Calculated properties

r2SCAN+rVV10 predicts that a surface Al atom (bonded to H and 3 N; 0.1 Å above the adsorbate-free surface's top heavy atom) beside reacted SiH4 (split into SiH3 (on N) and H (on Al)) on pristine AlN (10-10) facet (surface coverage 1.08 nm⁻²) (remark: other products may be lower) has an Al–H bond length of 1.61 Å, a shortest Al–N bond length of 1.88 Å and a largest bonded Al–N distance of 1.96 Å. r2SCAN+rVV10 predicts that an Al atom (in C3H10AlN; bonded to H and N, and to Co and Si of the surface) of reacted AlH3(NMe3) (split into C3H11AlN (on Co and Si) and H (on Co)) on clean CoSi2(111) surface with Si–Co–Si trilayer termination (surface coverage 0.91 nm⁻²) (remark: other products may be lower) has an Al–H bond length of 1.59 Å, an Al–N bond length of 2.04 Å, an Al(adsorbate)-Co(surface) bond distance of 2.33 Å, an Al(adsorbate)-Si(surface) bond distance of 2.56 Å and a vertical offset Δz from the highest non-H atom of the pre-adsorption surface of 1.7 Å.